r2SCAN with HSE06 band edges run on luzonite Ga0.75Al0.25As, Ru_Al defect, atomically ordered alloy (remark: less sure for a partly filled d or f shell) finished: (0/+) level relative to the valence band maximum = 0.83 eV, (0/+) level's depth below the conduction band minimum = 0.84 eV, (-/0) level relative to the valence band maximum = 1.24 eV, (-/0) level's depth below the conduction band minimum = 0.43 eV
DD-RSH-CAM run on GaAl7N8 (Cm), Re on Al's site, an ordered alloy, on the 4b site with 4 N neighbours at a mean 1.89 Å (remark: spin-orbit coupling matters here, and is left out; less sure for a partly filled d or f shell) finished: (0/+) level relative to the valence band maximum = 3.73 eV, (0/+) level's depth below the conduction band minimum = 2.26 eV, (-/0) level relative to the valence band maximum = 4.60 eV, (-/0) level's depth below the conduction band minimum = 1.38 eV
HSE06 run on monoclinic hafnium dioxide (P21/c, #14), Lu_Hf-Sn_Hf complex, energetically preferred configuration in each charge state (remark: not checked against measurements) finished: (0/+) level relative to the valence band maximum = 0.30 eV, pressure derivative of the (+1/0) level position above the valence-band maximum = -6 meV/GPa, d[EC − ε(+1/0)]/dP = 6 meV/GPa
HSE06 run on C-type dysprosium(III) oxide, Ce_Dy defect, lattice site of multiplicity 8 and Wyckoff letter a, bonded to 6 O, bond lengths averaging 2.28 Å (remark: less sure for a partly filled d or f shell; the host's gap may be too narrow; not checked against measurements) finished: (0/+) level relative to the valence band maximum = 3.19 eV, (0/+) level's depth below the conduction band minimum = 2.27 eV
r2SCAN+rVV10+SOC run on single Hf adatom on a freestanding 1T-SnS2 monolayer (remark: depends on the cell's size; at one charge the adatom has sunk in, nearly as a split interstitial; the same atoms are lower as another defect; such values missed their lab check) finished: (-/0) level relative to the valence band maximum = 2.23 eV, (-/0) level's depth below the conduction band minimum = -0.27 eV, absolute (0/-1) transition level (vacuum level = 0) = -4.88 eV
HSE06 run on corundum (aluminium oxide), Co_Al defect, net magnetization 0 μB (q = 0), 1 μB (q = -1), metastable geometry for q = -1 (remark: a lower electronic state was found) finished: (-/0) level relative to the valence band maximum = 3.92 eV, (-/0) level's depth below the conduction band minimum = 4.20 eV
DD-r2SCAN run on cubic carbon (Fd-3m, #227), Mg_C-S_C complex, energetically preferred configuration in each charge state (remark: the spin is unsure) finished: (+/2+) level relative to the valence band maximum = 0.46 eV, pressure derivative of the (+2/+1) level position above the valence-band maximum = -8 meV/GPa, d[EC − ε(+2/+1)]/dP = 13 meV/GPa
G0W0 from r2SCAN + r2SCAN relaxation energies run on ordered Hf0.5Zr0.5O2 (P21, #4), Pd_Zr defect, atomically ordered alloy (remark: less sure for a partly filled d or f shell; the carriers may be the host's own; a charge may not be stable; the host's gap may be too narrow; not converged with the cell's size; not checked against measurements) finished: (2+/3+) level relative to the valence band maximum = 0.08 eV
HISS run on hexagonal lanthanum(III) oxide, Bi_La defect, spin-polarized, total moment 1 μB at charge state +1 and 0 μB at charge state 0 (remark: one charge is never the lowest (negative U); the host itself traps this carrier about as well; this method missed its lab check) finished: (0/+) level relative to the valence band maximum = 1.27 eV, (0/+) level's depth below the conduction band minimum = 4.62 eV
HISS run on gallium mononitride, Ta_i defect, net magnetization 1 μB (q = +4), 0 μB (q = +3), metastable geometry for q = +4 (remark: the same atoms are lower as another defect; an unsure charge correction; this method missed its lab check) finished: (3+/4+) level relative to the valence band maximum = 1.07 eV, (3+/4+) level's depth below the conduction band minimum = 2.99 eV
HSE06 run on diamond cubic Si (Fd-3m), Sn on Si's site next to interstitial Cl, net spin 0 μB at charge +1 and 1 μB at charge 0 (remark: the pair isn't bound at some charges; depends on the cell's size) finished: (0/+) level relative to the valence band maximum = 1.09 eV, (0/+) level's depth below the conduction band minimum = 0.05 eV
r²SCAN run on 4H-carborundum, Va_C-Va_Si complex, energetically preferred configuration in each charge state (remark: the spin is unsure; its two charges lie on unlike sites or axes; not checked against measurements) finished: (-/0) level relative to the valence band maximum = 1.61 eV, pressure derivative of the (0/-1) level position above the valence-band maximum = 4 meV/GPa, d[EC − ε(0/-1)]/dP = -2 meV/GPa
HISS run on cubic Y2O3 (Ia-3), Zn on Y's site, on the Y site with 6 O neighbours at a mean 2.28 Å, net spin 0 μB at charge -1 and 1 μB at charge -2 (remark: it has rearranged away from the named sites; one charge is never the lowest (negative U); the host itself traps this carrier about as well; this method missed its lab check) finished: (2-/-) level relative to the valence band maximum = 6.27 eV, (2-/-) level's depth below the conduction band minimum = 0.15 eV
HSE06 run on rhombohedral lead zirconate titanate 50/50 (R3m, #160), vanadium replacing lead, lattice site of multiplicity 3 and Wyckoff letter a, bonded to 9 O, bond lengths averaging 2.77 Å (remark: less sure for a partly filled d or f shell; a charge may not be stable; the host's gap is unsure; this method missed its lab check) finished: (+/3+) level relative to the valence band maximum = 1.84 eV, (+/3+) level's depth below the conduction band minimum = 2.08 eV, (0/+) level relative to the valence band maximum = 2.45 eV, (0/+) level's depth below the conduction band minimum = 1.47 eV
DD-RSH-CAM run on tetragonal hafnium(IV) silicate (I41/amd, #141), Cu_i defect (remark: a lower state may be missing; the carriers may be the host's own; less sure for a partly filled d or f shell; this method missed its lab check) finished: (+/2+) level relative to the valence band maximum = 4.11 eV, (+/2+) level's depth below the conduction band minimum = 4.78 eV, (-/+) level relative to the valence band maximum = 7.18 eV, (-/+) level's depth below the conduction band minimum = 1.72 eV
HSEsol run on rhombohedral lanthanum aluminum oxide (R-3c, #167), Sc_Al defect, energetically preferred configuration in each charge state (remark: not checked against measurements) finished: (0/+) level relative to the valence band maximum = 0.07 eV
HSE06 run on gallium monoarsenide, N_As-Va_As complex, net magnetization 1 μB (q = 0), 0 μB (q = -1), metastable geometry for q = 0 (remark: one charge is never the lowest (negative U)) finished: (-/0) level relative to the valence band maximum = 0.68 eV, (-/0) level's depth below the conduction band minimum = 0.67 eV
DD-PBE0 on r2SCAN geometries run on titanium interstitial in amorphous HfO2, ground-state site in each structural model, averaged over models (remark: not checked against measurements; a learned potential made the glass; an electronic state is unsure; charge or spin leaves the guest in some cells) finished: (+/2+) level relative to the valence band maximum = 4.24 eV, (0/+) level relative to the valence band maximum = 4.83 eV
HSE06 run on Mg3CdTe4 (P-43m), Si on Te's site, an ordered alloy (remark: spin-orbit coupling matters here, and is left out; a charge may not be stable; the host's gap may be too narrow) finished: (2+/4+) level relative to the valence band maximum = 0.28 eV, (2+/4+) level's depth below the conduction band minimum = 2.47 eV
HSE06 run on interstitial O in amorphous Ga-Zn oxide (Ga:Zn = 1:2), at a site where it rests at charge 0 as a peroxide ion, with O bonded to Zn at 1.96 Å, Ga at 1.98 Å, and O bonded to Ga at 1.89 Å, Zn at 2.08 Å (remark: a learned potential made the glass; not checked against measurements, and a related check on crystals missed; one site in one model) finished: (2-/0) level relative to the valence band maximum = 1.11 eV
DD-r2SCAN run on alpha-quartz SiO2 (P3221), Zr on Si's site next to interstitial H, net spin 1 μB at charge 0 and 0 μB at charge -1, in a metastable form at charge 0 (remark: one charge is never the lowest (negative U)) finished: (-/0) level relative to the valence band maximum = 5.82 eV, (-/0) level's depth below the conduction band minimum = 4.76 eV
DD-RSH-CAM run on tetragonal ordered Ga0.5Al0.5Sb (P-4m2, #115), I_Sb defect, atomically ordered alloy (remark: spin-orbit coupling matters here, and is left out) finished: (0/2+) level relative to the valence band maximum = 0.89 eV, (0/2+) level's depth below the conduction band minimum = 0.27 eV
r²SCAN run on diamond-cubic Ge (Fd-3m), S on Ge's site next to Sn on Ge's site, in its lowest form at each charge finished: (+/2+) level relative to the valence band maximum = 0.02 eV, pressure derivative of the (+2/+1) level position above the valence-band maximum = 9 meV/GPa, d[EC − ε(+2/+1)]/dP = 37 meV/GPa
HISS run on oxygen interstitial (O_i) in amorphous Ga2O3, site where it relaxes to a peroxide ion at charge 0, O bonded to Ga (2.14, 2.16 Å) and its partner O to Ga (1.84 Å) (remark: a learned potential made the glass; not checked against measurements, and a related check on crystals missed; a single hole may be bound too weakly; one site in one model; a lower form of another sort isn't counted) finished: (2-/-) level relative to the valence band maximum = 1.68 eV